First-principles data

low-density amorphous InGaZnO4 (5.53 g/cm³), O atom (bonded to 1 In, 1 Ga and 2 Zn; 3.44 Å from the defect) at interstitial H (charge -1; as a hydroxyl; nearest metals Zn at 2.6 Å, In at 2.8 Å, Ga at 2.9 Å, Ga at 2.9 Å and In at 3.1 Å) by HSE06 on r²SCAN geometries (remark: such values missed their lab check; a learned potential made the glass; it may ionize in a larger cell; metals trap two of the electrons, and in HSE06 such forms are almost never as stable as charge +1) -> ¹⁷O NMR quadrupolar coupling parameter C_Q -3.68 MHz